Task: estimate the PET-MAD-S 1.6+D3(BJ) (machine-learned potential) result for Hf₅SSe₉ [Cm].
Answer: bulk modulus 36 GPa

Q: What does SCAN+rVV10 give for MoCo2Ni [I-4m2]?
A: The density of states within about 0.2 eV of the Fermi level is 0.675 states/eV per atom, the mean Fermi velocity is 2.937 10⁵ m/s, the spin polarisation near the Fermi level is 19.71 % and the largest spin moment on one atom is 1.556 μB.